Simulation summary

[optB88-vdW] Hf₂TiSSe₅ (Cm), at a pressure of 1.5 GPa: atomic volume = 23 Å³ per atom